SnGeSi₂O₈ (C2), biaxially strained by -1.5% in the (001) plane / LDA (remark: doubtful: it includes the strain energy of another functional's geometry) / E_strained − E_unstrained: -5.127 meV per atom
HfTiVN₃ (P3̄m1), 0% unlike-species pairs, P3̄m1 ordering / r2SCAN / volume per atom: 9.9 A^3/atom
SnGe₂Te₃ (P3̄m1), biaxially strained by -1% in the (0001) plane / PBEsol / volume per atom: 27.0 A^3/atom
Ca₂Co₂O₅ (Pbam) / HSE06 / net magnetization: 0.44 Bohr magnetons per atom
Ag₃Cu₃Al₂ (Pmm2) / AM05 / volume per atom: 14.3 A^3/atom
HgSnS₂, nanosheet / PBE+SOC / calculated band gap: 0.45 eV
YNiSnSb (I4̄2d) / PBE / formation enthalpy: -0.43 eV per atom
Mo3Ru3Al5 (Cm), +1.2% biaxial strain in the (001) plane / PBE / D(E) averaged from about 0.4 eV below to about 0.4 eV above E_F: 0.748 states/eV per atom